{"formula": "Hf2TiS4Se2", "case": "neutral S vacancy (next to 3 Hf) in a sheet, 27-atom cell", "xc": "r2SCAN", "height between the outermost atoms [Å]": 3.306, "mean outward shift of the defect site's first shell of neighbours [Å]": 0.341, "largest shift of a host atom [Å]": 0.378}
{"formula": "Ca2NbN3", "sg": "No. 15", "case": "(100) face, 9.2 Å thin film", "xc": "vdW-DF3-opt2", "remark": "doubtful: it includes the strain energy of another functional's geometry", "surface energy [J/m²]": 1.40}
{"formula": "HfPd2In", "sg": "No. 123", "xc": "PET-MAD-S 1.6 (machine-learned potential)", "volume [Å³ per atom]": 18.2}
{"formula": "Ca3ZrPd4", "sg": "No. 123", "case": "(110) face, 4.8 Å thin film", "xc": "r2SCAN", "mean distance to the nearest neighbour [Å]": 2.742, "distance between the film's outermost nuclei [Å]": 2.918, "shortest distance between two atoms [Å]": 2.576}
{"formula": "BaCoTe2O8", "sg": "No. 12", "case": "(100) face, 8.4 Å thin film", "xc": "HISS", "electron affinity [eV]": 4.45}
{"formula": "Cu2CdIn2Se5", "sg": "No. 1", "case": "neutral Se vacancy (site 5 of 5), supercell of 30 atoms", "xc": "LC-ωPBE", "calculated widest gap near the Fermi level [eV]": 5.605, "calculated gap between filled and empty levels [eV]": 5.605}
{"formula": "Mo2Al", "sg": "No. 164", "case": "neutral Mo vacancy, supercell of 27 atoms", "xc": "r²SCAN+SOC", "density of states within about 0.4 eV of the Fermi level [states/eV per atom]": 0.497}
{"formula": "AuSbTe", "sg": "No. 15", "xc": "PET-OMAD-S (machine-learned potential)", "remark": "doubtful: it relaxed to a cell whose proportions differ from the given one's by over 8%", "energy of formation [eV per atom]": -0.10}
{"formula": "Na4FeO3", "sg": "No. 9", "case": "neutral Na vacancy (site 1 of 4), 32-atom host supercell, chemical potentials taken from the elemental phases", "xc": "HSE06", "remark": "doubtful: it includes the strain energy of another functional's geometry", "defect formation energy [eV]": 2.11}
{"formula": "VIrCuGa", "case": "film with its surfaces parallel to the (110) planes, ca. 10 Å thick, outermost copper exchanged for gold", "xc": "r2SCAN", "remark": "doubtful: a missing or small moment may come from starting with too little spin, or none", "density of states within about 0.2 eV of the Fermi level [states/eV per atom]": 0.730}
{"formula": "anti-CdI2-type Ti2O", "sg": "P-3m1", "case": "N substituting for O, 25% N", "xc": "r2SCAN", "remark": "doubtful: the average over energy may be far from the value at the Fermi level itself, and can even change the other way", "density of states within about 0.4 eV of the Fermi level [states/eV per atom]": 0.398}
{"formula": "La2Ni3Ge", "sg": "No. 187", "case": "(11-20) face, 4.1 Å thin film", "xc": "HSE06", "remark": "doubtful: it includes the strain energy of another functional's geometry", "surface energy [J/m²]": 1.25}
{"formula": "V5W11", "sg": "No. 123", "case": "neutral W vacancy (site 3 of 4), supercell of 32 atoms", "xc": "r²SCAN+rVV10", "density of states within about 0.4 eV of the Fermi level [states/eV per atom]": 0.631}
{"formula": "K2CaCdSb2", "sg": "P-4m2", "case": "In substituting for Cd, 1 in 4", "xc": "PBEsol", "substitution energy [eV]": 0.50}
{"formula": "La2SbSe", "sg": "No. 123", "case": "neutral La vacancy (next to 4 Sb and 2 Se), supercell of 32 atoms", "xc": "PBEsol", "remark": "doubtful", "density of states within about 0.4 eV of the Fermi level [states/eV per atom]": 0.382}
{"formula": "Mn2CoAl", "sg": "No. 216", "case": "Ge substituting for Co, 1 in every 8 substituted", "xc": "r2SCAN", "remark": "doubtful: the run may have ended in a false, metastable or unconverged electronic or spin state", "lattice constant a [Å]": 5.998, "mean distance from the doped site to its 8 nearest neighbours [Å]": 2.705, "change in volume per atom [%]": 4.630}
{"formula": "SrSiS3", "sg": "No. 221", "xc": "PBEsol", "density of states within about 0.4 eV of the Fermi level [states/eV per atom]": 0.386}
{"formula": "V2Pd5", "sg": "No. 15", "xc": "HSE06", "calculated band gap [eV]": 0.00}
{"formula": "Y4Ag2InGa", "sg": "No. 166", "case": "(11-20) face, 5.1 Å thin film", "xc": "r²SCAN+D3(BJ)-ATM", "surface energy [J/m²]": 1.23}
{"formula": "CaMgGa2", "sg": "P4/mmm", "case": "Al substituting for Mg, 1 in 8", "xc": "optPBE-vdW", "remark": "doubtful: it includes the strain energy of another functional's geometry", "substitution energy [eV]": 0.38}
{"formula": "Zr4CoPt", "sg": "No. 124", "case": "(101) face, 8.3 Å thin film", "xc": "LDA", "remark": "doubtful: it includes the strain energy of another functional's geometry", "surface energy [J/m²]": 2.21}
{"formula": "In6AlP5Sb2", "sg": "No. 160", "xc": "HSE06", "calculated gap between filled and empty levels [eV]": 0.142, "calculated widest gap near the Fermi level [eV]": 0.243}
{"formula": "HfTaB4", "sg": "No. 191", "case": "Zr substituting for Hf, 1 in every 4 substituted", "xc": "AM05", "remark": "doubtful: it includes the strain energy of another functional's geometry", "substitution energy [eV]": 0.02}
{"formula": "MoPO4", "sg": "No. 63", "case": "vanadium substituting for Mo, 1 in every 8 substituted", "xc": "r2SCAN", "remark": "not the ground state", "lattice constant a [Å]": 5.249, "lattice constant b [Å]": 8.021, "lattice constant c [Å]": 6.637, "mean distance from the doped site to its 6 nearest neighbours [Å]": 2.059, "change in volume per atom [%]": -1.043}
{"formula": "Ti3NbC2N2", "sg": "No. 160", "case": "(11-20) face, 6.1 Å thin film", "xc": "PBEsol", "density of states within about 0.2 eV of the Fermi level [states/eV per atom]": 0.463}
{"formula": "Cs2CaI4", "sg": "No. 139", "case": "Br substituting for I (2-fold site), 1 in every 20 substituted", "xc": "PBEsol", "substitution energy [eV]": -0.38}
{"formula": "LaIr2Ga2", "sg": "P4/nmm", "xc": "r2SCAN", "lattice constant a [Å]": 4.310, "lattice constant c [Å]": 10.19, "density [g/cm³]": 11.63, "mean distance to the nearest neighbour [Å]": 2.658, "shortest distance between two atoms [Å]": 2.498}
{"formula": "Bi2OS2", "sg": "No. 129", "xc": "SevenNet-l3i5+D3(BJ) (machine-learned potential)", "volume [Å³ per atom]": 21.7}
{"formula": "SnHfGe2O7", "sg": "No. 5", "xc": "HSE06", "lattice constant a [Å]": 7.201, "lattice constant b [Å]": 8.765, "lattice constant c [Å]": 4.859, "β of the conventional cell [°]": 100.8}
{"formula": "Ga12Al9Ge2P19", "sg": "No. 143", "case": "two widely spaced dopants", "xc": "r²SCAN+rVV10", "remark": "doubtful: it includes the strain energy of another functional's geometry", "interaction energy of the pair (negative for attraction) [eV]": -0.127}
{"formula": "Cs4Bi2O5", "sg": "No. 8", "xc": "optB88-vdW", "remark": "doubtful", "hole mass (harmonic mean over directions) [m_e]": 4.535}
{"formula": "Y2SSe2", "sg": "No. 63", "case": "Sb substituting for S, 1 in every 6 substituted", "xc": "r2SCAN", "lattice constant a [Å]": 3.965, "lattice constant b [Å]": 13.19, "lattice constant c [Å]": 9.683, "mean distance from the doped site to its 4 nearest neighbours [Å]": 2.927, "change in volume per atom [%]": 2.363}